Computed values

Calculations on a germanium substitutional on copper (Ge_Cu) (site 2 of 2) in famatinite-type Cu3AsSe4 (on 1 of 12 sublattice sites) with hybrid DFT (HSE06) (remark: doubtful: the run may have ended in a false, metastable or unconverged electronic or spin state) yield a substitutional energy of 1.69 eV.

With DFT (PBEsol), we obtain for the (001) UPO4Cl surface (space group No. 63) (3.5-Å-thick slab) a maximum atom-resolved spin moment of 1.715 Bohr magnetons.

Calculations on Te substituting for Ir in Sr4IrO6 (space group R-3c) (1 in 4) with BEEF-vdW (remark: doubtful: it includes the strain energy of another functional's geometry) yield a substitutional energy of -1.05 eV.

Calculations on SrGeN2 (space group No. 14) with DFT (PBEsol) yield a lowest Γ-point phonon frequency excluding acoustic modes (imaginary reported as negative) of 75.25 cm⁻¹.

Calculations on In2Al3PAs4 (space group I-4m2) with hybrid DFT (HSE06) yield a theoretical width of the largest electronic gap close to EF of 1.748 eV and a theoretical HOMO-LUMO energy gap ΔEHL of 1.748 eV.

Calculations on the (11-20) V3CrAl2C2 surface (space group No. 156) (4.3-Å-thick slab) with hybrid DFT (HSE06) yield a theoretical band gap of 0.00 eV.

Calculations on CrPd9Au2 (space group No. 123) with DFT (PBEsol) (remark: not the ground state) yield a density of states N(E) averaged over approximately EF ± 0.4 eV of 1.228 states/eV per atom, a spin polarisation in the vicinity of the Fermi level of 20.24 % and a maximum atom-resolved spin moment of 2.640 Bohr magnetons.

Calculations on the (110) surface of Nb5CrMn4 (space group P4/mmm) (8.6 Å film) with r2SCAN+rVV10 (remark: doubtful: it includes the strain energy of another functional's geometry) yield a surface energy of 2.63 J m-2.